Calculated properties

According to the free ion's multiplets, CeRh6Si4 [P-6m2, #187] has a free f ion's effective moment at 300 K of 2.6 μB.
According to the free ion's multiplets, NdThP3Se [P21/m, #11] has a free f ion's effective moment at 300 K of 3.7 μB.
According to the free ion's multiplets, Ce2N2BrCl [P4mm, #99] has a free f ion's effective moment at 300 K of 0.00 μB.
At the the free ion's multiplets level, Er2Se2S [Immm, #71] shows a free f ion's effective moment at 300 K of 9.6 μB.